Computed values

r²SCAN run on ordered Mg0.75Cd0.25Te (P-43m), under uniaxial strain of -1.5% in the [111] direction finished: lattice parameter a = 6.471 Å, theoretical density = 4.266 g/cm^3, mean distance to the closest neighbouring atom = 2.789 Å, shortest Mg nearest-neighbour distance = 2.781 Å, longest Mg bond length in the first coordination shell = 2.793 Å, average transverse strain = 0.429 %
r²SCAN+D3(BJ)-ATM run on monoclinic aluminum niobate finished: direction-averaged optical dielectric constant = 3.899, zero-frequency electronic refractive index (directional average) = 1.974
HSE run on ZnO2 (Pa-3) finished: ΔH_f = -0.78 eV atom⁻¹; vs observed: formation enthalpy -300 kJ/mol, or -1.04 eV/atom
r²SCAN run on tungsten monosulfide (WS) (I4_1md), at the lattice parameters of NbS finished: average DOS within approximately ±0.2 eV of the Fermi level = 0.738 states/eV per atom, ⟨v_F⟩ = 4.167 10⁵ m/s, orientationally averaged unscreened plasma frequency = 5.283 eV, in-plane Drude plasma frequency = 5.921 eV, unscreened plasma frequency along c = 3.687 eV, direction-averaged ρλ = 8.602 10⁻¹⁶ Ω m²
HSE run on ZrCuAl5 (P4/mmm) (remark: without LO-TO splitting) finished: highest phonon wavenumber at q = 0 (without LO–TO splitting) = 333 1/cm
SevenNet-0 (machine-learned potential) run on Y3NiGa3Si2 (P-62m) finished: softest optical mode frequency at q = 0 (negative if unstable) = 78.78 1/cm
r²SCAN run on hexagonal InFeO3 (P6_3/mmc), at 6 GPa (remark: not the ground state) finished: softest optical mode frequency at q = 0 (negative if unstable) = 79.70 1/cm
HSE run on CaYAg2Ge2 (P-3m1) finished: ΔH_f = -0.56 eV atom⁻¹
PET-MAD-S 1.6 (machine-learned potential) run on MgTi4InN2 (P-6m2) finished: softest optical mode frequency at q = 0 (negative if unstable) = 76.65 1/cm
BLYP run on TiVCo2Sb2 (P-4m2) finished: net magnetization = 0.17 μB per atom
MS2 run on Hf2Pd3Ag (P4mm), +0.5% uniaxial strain along [001] finished: average DOS within approximately ±0.2 eV of the Fermi level = 0.377 states/eV per atom
HSE06+D3(BJ) run on HfZrSnS6 (Cm) finished: m_e* = 0.53 mₑ
r²SCAN+D3(BJ) run on Ag2TeBr6 (R-3) finished: atomic volume = 29.3 Å^3/atom
HSE run on V3Mo3Ge2Si (P-62m), at the lattice parameters of Ti3Mo3Ge2Si finished: average DOS within approximately ±0.2 eV of the Fermi level = 0.285 states/eV per atom
GGA-PBEsol run on ordered Cs0.5Rb0.5Cl (P4/mmm) (remark: without LO-TO splitting) finished: highest phonon wavenumber at q = 0 (without LO–TO splitting) = 151 1/cm
r²SCAN run on In3GaPSb3 (R3m) finished: lattice parameter a = 4.446 Å, cell length c = 43.71 Å, theoretical density = 5.395 g/cm^3, mean distance to the closest neighbouring atom = 2.669 Å